DFT results

Crystal & Symmetry & Method & Calculated least direct gap [eV] & Calculated band gap with spin-orbit coupling [eV] & Density [g/cm³] & Energy above competing phases [meV/atom] \\
\hline
MnZrO₃ & R3c, No. 161 & r²SCANh & 4.17 & 4.13 & 5.34 & 32 \\